DFT results

Within HSE06//r2SCAN+rVV10, the removal of one surface atom as SiF(g) on initially unpassivated silicon (111), 2×2 adatom model with rest atoms, after adsorbing 2.6 fluorine atoms per nm² (1.53 nm² slab cell) (remark: not checked against measurements; a rebuilt layer, which a real surface needn't reach; an upper bound) is found to have a removal energy (at the easiest site found, with any ligands taken from the surface) of 4.61 eV. The removal of one surface atom as GeI2(g) on originally adsorbate-free Ge(100) with buckled dimer rows in p(2×2) order, with 4.7 I nm⁻² added by adsorption (1.28 nm² slab cell) was studied in rev-vdW-DF2//r2SCAN+rVV10 (remark: not checked against measurements; an upper bound), where its removal energy (at the easiest site found, with any ligands taken from the surface) equals 2.95 eV. Within r2SCAN+rVV10, the removal of one surface atom as IrF6(g) on initially clean Ir(100) after adsorption of 20.4 F atoms per nm² (1.18 nm² slab cell) (remark: not checked against measurements; a rebuilt layer, which a real surface needn't reach; an upper bound) is found to have a removal energy (at the easiest site found, with any ligands taken from the surface) of 0.91 eV. Within r2SCAN+rVV10, the removal of one surface atom as SiO(g) on H-saturated 4H-SiC(000-1) (one H on each topmost C) after 2.0 O/nm² of adsorption (0.98 nm² slab cell) (remark: not checked against measurements; a rebuilt layer, which a real surface needn't reach; an upper bound; on the hexagonally stacked one of this polytype's two terraces) is found to have a removal energy (at the easiest site found, with any ligands taken from the surface) of 4.98 eV. The removal of one surface atom as YF3(g) on fluorinated bixbyite Y2O3(111) (3.1 bridging F/nm²) after adsorption of 1.0 HF/nm² (1.94 nm² slab cell) was studied in HSE06//r2SCAN+rVV10 (remark: not checked against measurements; an upper bound), where its removal energy (at the easiest site found, with any ligands taken from the surface) equals 7.30 eV. The removal of one surface atom as AlBr(g) on initially clean Al(100) after adsorption of 3.1 Br atoms per nm² (1.27 nm² slab cell) was studied in r2SCAN+rVV10 (remark: not checked against measurements; a rebuilt layer, which a real surface needn't reach; an upper bound), where its removal energy (at the easiest site found, with any ligands taken from the surface) equals 2.37 eV. The removal of one surface atom as AlF3(g) on rearranged F-bearing amorphous Al2O3 surface in which 3.6 O atoms per nm² have each been replaced by 2 F (1.11 nm² slab cell) was studied in r2SCAN+rVV10 (remark: not checked against measurements; a rebuilt layer, which a real surface needn't reach; an upper bound; one patch of a glass that a learned potential made), where its removal energy (at the easiest site found, with any ligands taken from the surface) equals 5.47 eV. The removal of one surface atom as Nb(g) on initially clean Nb(110) after adsorption of 9.8 H atoms per nm² (0.92 nm² slab cell) was studied in r2SCAN+rVV10 (remark: not checked against measurements; an upper bound), where its removal energy (at the easiest site found, with any ligands taken from the surface) equals 8.38 eV. Within RPBE//r2SCAN+rVV10, the removal of one surface atom as NH3(g) on initially bare GaN(10-10), after adsorbing 8.1 H per nm² (0.99 nm² cell) (remark: not checked against measurements; an upper bound) is found to have a removal energy (at the easiest site found, with any ligands taken from the surface) of 2.52 eV. Within RPBE//r2SCAN+rVV10, the removal of one surface atom as Pd(g) on initially clean Pd(111) after adsorption of 7.6 Cl atoms per nm² (0.79 nm² slab cell) (remark: not checked against measurements; an upper bound; its electronic state is in doubt; r2SCAN+rVV10's magnetism here may be an artefact) is found to have a removal energy (at the easiest site found, with any ligands taken from the surface) of 3.21 eV. Within rev-vdW-DF2//r2SCAN+rVV10, the removal of one surface atom as ZrBr4(g) on reorganized form of the bare monoclinic ZrO2 (001) facet after HBr adsorption to a coverage of 11.2 nm⁻² (1.07 nm² slab cell) (remark: not checked against measurements; a rebuilt layer, which a real surface needn't reach; an upper bound) is found to have a removal energy (at the easiest site found, with any ligands taken from the surface) of 1.37 eV. Within RPBE//r2SCAN+rVV10, the removal of one surface atom as AsH3(g) on GaAs(110) + 5.9 H/nm² (adsorbed on the bare surface) (1.35 nm² slab cell) (remark: not checked against measurements; an upper bound) is found to have a removal energy (at the easiest site found, with any ligands taken from the surface) of 1.40 eV. The removal of one surface atom as H2O(g) on hydroxylated MgO(111), with 13.1 bridging OH per nm², after adsorbing 8.7 HCl per nm² (0.92 nm² cell) was studied in HSE06//r2SCAN+rVV10 (remark: not checked against measurements; a rebuilt layer, which a real surface needn't reach; an upper bound), where its removal energy (at the easiest site found, with any ligands taken from the surface) equals 0.82 eV. The removal of one surface atom as InCl3(g) on amorphous InGaZnO4 with OH (rearranged, 6.9 HCl adsorbed per nm²) (1.16 nm² slab cell) was studied in rev-vdW-DF2//r2SCAN+rVV10 (remark: not checked against measurements; a rebuilt layer, which a real surface needn't reach; an upper bound; one patch of a glass that a learned potential made), where its removal energy (at the easiest site found, with any ligands taken from the surface) equals 3.13 eV. The removal of one surface atom as TaF5(g) on initially bare cubic TaN(100) after substitution of 7.8 N per nm², each by 3 F (0.77 nm² slab cell) was studied in rev-vdW-DF2//r2SCAN+rVV10 (remark: not checked against measurements; a rebuilt layer, which a real surface needn't reach; an upper bound; r2SCAN+rVV10's magnetism here may be an artefact; the slab may be too thin; the starting surface has a lower form), where its removal energy (at the easiest site found, with any ligands taken from the surface) equals 5.15 eV. The removal of one surface atom as SiF4(g) on rearranged form of amorphous Si3N4 with F and NH, after replacing 1.7 N per nm² by 3 F each (1.16 nm² cell) was studied in RPBE//r2SCAN+rVV10 (remark: not checked against measurements; a rebuilt layer, which a real surface needn't reach; an upper bound; one patch of a glass that a learned potential made), where its removal energy (at the easiest site found, with any ligands taken from the surface) equals 1.93 eV.